First-principles data

Q: What does r²SCAN give for Rh at the Σ3 (110) twist grain boundary in bcc Mo (substituting for Mo 1.2 Å from the boundary plane, one solute atom per 0.84 nm²) (remark: this method missed its lab check)?
A: The energy change on moving the solute from a substitutional site in bulk Mo to the segregation site is -0.51 eV.